DFT results

| Formula | Symmetry | Theory | Density of states at the Fermi level with spin-orbit coupling [per eV per atom] | Spin-orbit-corrected cohesive energy E_coh [eV per atom] |
|---|---|---|---|---|
| tetragonal Mg2RhPt | #123 | DFT-r2SCAN | 0.32 | 4.14 |